When FeNbO4 in Pnc2 (on the lattice of ScNbO4) is calculated with TPSS, the total magnetic moment per atom is 0.83 Bohr magnetons per atom.